Computed values

Task: estimate the r2SCAN result for ordered Ta0.3Nb0.7 (C2/m, monoclinic).
Answer: crystal density 10.99 g/cm3, energy above the convex hull of competing phases 5 meV/atom, energy of cohesion 6.89 eV/atom and N(E_F) 1.33 per eV per atom

Task: estimate the r2SCAN result for LaNiGe2 (Cmcm, orthorhombic).
Answer: ratio of the two largest principal plasma energies (smaller/larger) 0.98, fraction of incident solar radiation absorbed by a flat surface 47 %, visible light transmittance of a film 200 nm thick 0.00 %, −ε′/ε″ (555 nm) 0.00, reflectivity R(λ = 555 nm) 47 % and absolute reflectance anisotropy between polarizations at 555 nm 11 points

Task: estimate the r2SCAN result for Sc6RuTe2 (P-62m, hexagonal).
Answer: formation energy from the elements -0.79 eV/atom

Q: What does r2SCAN give for Sc5Ir4Si10 (P4/mbm, tetragonal)?
A: The shear modulus of elasticity is 65 GPa and the Young modulus is 171 GPa.

Task: estimate the r2SCAN result for Mg4CdS5 (I-4m2).
Answer: volume per atom 23.2 A^3/atom

Q: What does r2SCAN give for Sc2CuSe (Pnma)?
A: The formation energy from the elements is -1.00 eV/atom.

Q: What does Boltzmann equation in the hybrid HSE06 give for Li5YS4 (Immm) (temperature: 300)?
A: The average lattice thermal conductivity at 300 K from the Boltzmann transport equation (HSE06) is 4.23 W m-1 K-1, the smallest eigenvalue of κ_lat (HSE06, phonon BTE, T = 300 K) is 3.26 W m-1 K-1, the ratio of maximum to minimum directional lattice thermal conductivity at 300 K from the Boltzmann transport equation with HSE06 is 1.89, the average phonon linewidth-to-frequency ratio at 300 K from the Boltzmann transport equation with HSE06 is 2.85 % and the relative weight of the Wigner coherence term in κ_lat at 300 K (BTE with the HSE06 hybrid functional) is 6.32 %.

Q: What does r2SCAN give for MgHfN2 (Pnma)?
A: The crystal density is 8.81 g/cm3, the energy above the convex hull of competing phases is 255 meV/atom and the energy of cohesion is 5.84 eV/atom.

Task: estimate the HSE06 result for defect chalcopyrite ZnAl2Te4.
Answer: computed direct band gap 2.53 eV and computed electronic band gap E_g with SOC included 2.23 eV

Task: estimate the r²SCAN+U result for SrCuF4 (I4/mcm, tetragonal).
Answer: formation energy from the elements -3.08 eV/atom

Task: estimate the r²SCANh result for ZnBeTe2 (P-4m2, tetragonal).
Answer: electronic dielectric constant 7.05, min. optical phonon freq. (Γ point) 79 cm^-1 and top of the phonon spectrum at Γ with the LO–TO correction applied 484 cm^-1

Q: What does Boltzmann equation in the hybrid HSE06, with Ge's mass set to 300 give for TiGeO4 (Cmmm) (temperature: 300, mass of: Ge, mass: 300.0)?
A: The off-diagonal share of the phonon thermal conductivity at 300 K in an HSE06 BTE calculation with the mass of one atomic species changed is 2.51 %, the four-phonon scattering fraction for heat-carrying phonons at 300 K (BTE, HSE06, one element's mass changed) is 7.5 %, the 50% heat accumulation mean free path Λ_50 at 300 K from the Boltzmann transport equation (HSE06, mass substitution on one element) is 32.5 nm, the κ_lat(300 K) along the a axis from the BTE with HSE06 force constants and mass substitution on one element is 14.23 W m-1 K-1, the lattice thermal conductivity along the b axis at 300 K from the Boltzmann transport equation in HSE06 with the atomic mass of one element changed is 15.85 W m-1 K-1 and the HSE06 phonon thermal conductivity in the c direction at 300 K from the Boltzmann transport equation with the mass of one atomic species changed is 25.69 W m-1 K-1.